Calculated properties

r2SCAN gives GaSn₂ (C2/m, No. 12) a (ρλ)_max (worst transport axis) of 8.05 ×10⁻¹⁶ Ω m².
r2SCAN predicts that AgTaS₂ (P6₃/mmc, No. 194) has a (ρλ)_max (worst transport axis) of 107 ×10⁻¹⁶ Ω m².
r²SCAN+rVV10 gives Ba₂CuAs₃ (Fmmm, No. 69) a (ρλ)_max (worst transport axis) of 100 ×10⁻¹⁶ Ω m².
r2SCAN gives ScIrGa₂ (P2₁/m, No. 11) a (ρλ)_max (worst transport axis) of 13.4 ×10⁻¹⁶ Ω m².
r2SCAN gives Nb₂Pt₉Zn (P4/mmm, No. 123) a (ρλ)_max (worst transport axis) of 49.7 ×10⁻¹⁶ Ω m².
r2SCAN predicts that Hf₆CoAl₂ (P6̄2m, No. 189) has a (ρλ)_max (worst transport axis) of 28.8 ×10⁻¹⁶ Ω m².
r2SCAN predicts that CaAu₉Al₂ (I4₁/amd, No. 141) has a (ρλ)_max (worst transport axis) of 18.3 ×10⁻¹⁶ Ω m².
r2SCAN gives Mg₂Ga₁₃ (R3̄m, No. 166) a (ρλ)_max (worst transport axis) of 22.3 ×10⁻¹⁶ Ω m².
r2SCAN predicts that Hf3NbFe2 (P4/mmm) has a (ρλ)_max (worst transport axis) of 55.8 ×10⁻¹⁶ Ω m².
r2SCAN gives Li₃ScCd₄ (P4/mmm, No. 123) a (ρλ)_max (worst transport axis) of 13.0 ×10⁻¹⁶ Ω m² and a current spin polarization of -11 %.
r2SCAN gives BaCu2Sn (P63/mmc) a (ρλ)_max (worst transport axis) of 36.1 ×10⁻¹⁶ Ω m².
r2SCAN gives TmMn₂Ge₂ (I4/mmm, No. 139) a (ρλ)_max (worst transport axis) of 35.7 ×10⁻¹⁶ Ω m².
r2SCAN predicts that Ti₂NiZn (P4mm, No. 99) has a (ρλ)_max (worst transport axis) of 19.7 ×10⁻¹⁶ Ω m².
r2SCAN predicts that NbMoRu (P4/nmm) has a (ρλ)_max (worst transport axis) of 14.5 ×10⁻¹⁶ Ω m².
r2SCAN predicts that PtB (R-3m) has a (ρλ)_max (worst transport axis) of 39.8 ×10⁻¹⁶ Ω m².
r2SCAN gives Y₄CoIn₃ (P4/mmm, No. 123) a (ρλ)_max (worst transport axis) of 74.8 ×10⁻¹⁶ Ω m² and a current spin polarization of 29 %.
r2SCAN predicts that NbNi15Sn4 (P4/mmm) has a (ρλ)_max (worst transport axis) of 93.4 ×10⁻¹⁶ Ω m².
r2SCAN gives Ca₂Ag₁₂Ga₅ (R3̄m, No. 166) a (ρλ)_max (worst transport axis) of 24.9 ×10⁻¹⁶ Ω m².
r2SCAN predicts that YNiZn₃ (P2₁/m, No. 11) has a (ρλ)_max (worst transport axis) of 17.2 ×10⁻¹⁶ Ω m².
r2SCAN gives MoRhCu (Imm2, No. 44) a (ρλ)_max (worst transport axis) of 15.7 ×10⁻¹⁶ Ω m².
r2SCAN gives BaAlSi (P6̄m2, No. 187) a (ρλ)_max (worst transport axis) of 46.7 ×10⁻¹⁶ Ω m².
r2SCAN gives Sr₃Zn₇Al₂ (R3̄m, No. 166) a (ρλ)_max (worst transport axis) of 18.5 ×10⁻¹⁶ Ω m².
r2SCAN gives Zr₂RhIrGe₂ (Pmc2₁, No. 26) a (ρλ)_max (worst transport axis) of 24.0 ×10⁻¹⁶ Ω m².
r2SCAN predicts that Ca2MgSn8 (P4/mmm) has a (ρλ)_max (worst transport axis) of 15.4 ×10⁻¹⁶ Ω m².